Computed values

Rh3S4 (space group Fd-3m) by DFT-r2SCAN -> formation energy -0.55 eV per atom [experimental value: Rh3S4 (C2/m): formation enthalpy = -357.7 kJ/mol (298 K)]
FrMo2O6 (space group Fd-3m) by r²SCAN+U -> formation energy -2.02 eV per atom